First-principles data

Q: What does PBEsol give for Mg substituting for Cu in Cu3N [Pm-3m] (1 in 24) (remark: doubtful)?
A: The energy of substitution is -0.78 eV.

Q: What does PBEsol give for the Ga_Ge defect in GeSi5 [Pmn2_1] (1 in 4)?
A: The energy of substitution is 0.58 eV.

Q: What does PET-OMat-S (machine-learned potential) give for the Bi_Nb defect (site 1 of 2) in TaNb2N3 [P-3m1] (1 in 16)?
A: The energy of substitution is 6.04 eV.

Q: What does mBEEF give for the Sn_Cu defect in red copper oxide (Cu2O) [Pn-3m] (1 in 16) (remark: doubtful: it includes the strain energy of another functional's geometry)?
A: The energy of substitution is 0.62 eV.

Q: What does r2SCAN give for the Mo_Al defect in scandium orthoaluminate perovskite (1 in 8)?
A: The energy of substitution is 4.96 eV.

Q: What does PBEsol give for the Al_Ga defect (12-fold site) in SrCoGa5 [P4/mmm] (1 in 20)?
A: The energy of substitution is 0.30 eV.

Task: estimate the N12 result for the Co_Mg defect in antifluorite dimagnesium germanide [Fm-3m] (1 in 32) (remark: doubtful: it includes the strain energy of another functional's geometry).
Answer: energy of substitution 1.32 eV

Task: estimate the HSE06 result for the Zn_Pd defect in Pd4NiAlP [P4/mmm] (1 in 16).
Answer: energy of substitution 1.15 eV

Q: What does HSE06 give for the Si_N defect (6-fold site) in Mg5ZnN4 [Pmmn] (1 in 16) (remark: doubtful: it includes the strain energy of another functional's geometry)?
A: The energy of substitution is 4.16 eV.

Q: What does PBEsol+D3(BJ) give for Se substituting for Te (site 5 of 7) in Bi2Sb4S2Te7 [P3m1] (1 in 21) (remark: doubtful: it includes the strain energy of another functional's geometry)?
A: The energy of substitution is 0.12 eV.

Task: estimate the r2SCAN result for the Zn_Ni defect in Ni2AuSn4 [R-3m] (1 in 8) (remark: doubtful).
Answer: energy of substitution 0.97 eV

Task: estimate the LDA result for the Ge_Sb defect (site 4 of 4) in CdIn4Sb4S [Cm] (1 in 12) (remark: doubtful: it includes the strain energy of another functional's geometry).
Answer: energy of substitution 0.85 eV

Q: What does HSE06 give for the Ca_In defect in indium gallium zinc oxide (InGaZnO4) [R3m] (1 in 4) (remark: doubtful: it includes the strain energy of another functional's geometry)?
A: The energy of substitution is -0.04 eV.

Q: What does PBEsol give for the Hg_Al defect in SrGaAlS4 [P4/nbm] (1 in 4) (remark: doubtful)?
A: The energy of substitution is 4.13 eV.

Task: estimate the PET-OMat-S (machine-learned potential) result for the Zr_V defect in TiVCl6 [C2/m] (1 in 4) (remark: doubtful: it includes the strain energy of another functional's geometry).
Answer: energy of substitution -2.18 eV

Task: estimate the BLYP result for the Nb_Au defect in A15 Ta3Au (1 in 8) (remark: doubtful: it includes the strain energy of another functional's geometry).
Answer: energy of substitution -0.76 eV

Task: estimate the PBEsol result for Sb substituting for Li in Li2O [Fm-3m] (1 in 16).
Answer: energy of substitution 5.59 eV

Q: What does r2SCAN give for the Sn_Al defect (site 1 of 3) in Sr2MgIn3Al4 [P-4m2] (1 in 16)?
A: The energy of substitution is 0.18 eV.

Q: What does PET-MAD-S 1.6 (machine-learned potential) give for the Cu_Ir defect (4-fold site) in Mg2TiIr5B2 [P4/mbm] (1 in 20)?
A: The energy of substitution is 1.06 eV.

Q: What does r2SCAN give for the C_P defect in BeGePAs [Cc] (1 in 8)?
A: The energy of substitution is 2.55 eV.

Task: estimate the HSE06 result for the Sr_Sc defect in thortveitite-type scandium pyrosilicate (1 in 6) (remark: doubtful: it includes the strain energy of another functional's geometry).
Answer: energy of substitution 4.83 eV

Task: estimate the HSE06 result for the Y_Ca defect (site 2 of 2) in CaPd3Si2 [Imm2] (1 in 6).
Answer: energy of substitution -0.16 eV

Q: What does SevenNet-l3i5 (machine-learned potential) give for the Zn_Ag defect in La6AgGa [C2/m] (1 in 4) (remark: doubtful: it relaxed to a cell whose proportions differ from the given one's by over 8%)?
A: The energy of substitution is -0.07 eV.

Q: What does PBEsol give for the Y_Au defect (next to 10 Au and 2 Sn) in zeta′-Au5Sn (1 in 20) (remark: doubtful)?
A: The energy of substitution is -2.18 eV.

Task: estimate the PET-OMat-S (machine-learned potential) result for the Mn_Ni defect (site 2 of 7) in PtNi7Ge5Si3 [Pm] (1 in 14).
Answer: energy of substitution 0.50 eV

Q: What does PBEsol give for the As_Zn defect in chalcopyrite-type zinc germanium diphosphide (1 in 8)?
A: The energy of substitution is 2.86 eV.

Q: What does HSE06 give for the Ir_Ag defect in monoclinic disilver carbonate (1 in 12) (remark: doubtful: it includes the strain energy of another functional's geometry)?
A: The energy of substitution is 2.46 eV.

Q: What does HSE06 give for Fe substituting for Zr in ZrO2 [Pca21] (1 in 8)?
A: The energy of substitution is 8.24 eV.

Q: What does HSE06 give for the B_C defect (4-fold site) in SnSi7C2Ge6 [Cm] (1 in 6) (remark: doubtful: the cell isn't fully relaxed)?
A: The energy of substitution is -0.57 eV.

Q: What does SevenNet-0 (machine-learned potential) give for the Pd_Au defect (12-fold site) in Au4AgCu2 [Pbam] (1 in 16)?
A: The energy of substitution is -0.16 eV.

Q: What does HSE06 give for the Ge_Si defect in Zr2Si2TeSe [P4mm] (1 in 8)?
A: The energy of substitution is 0.09 eV.

Task: estimate the PET-MAD-S 1.6 (machine-learned potential) result for the Zn_Pd defect (site 1 of 3) in Pd3Al [P4/mbm] (1 in 24).
Answer: energy of substitution -0.38 eV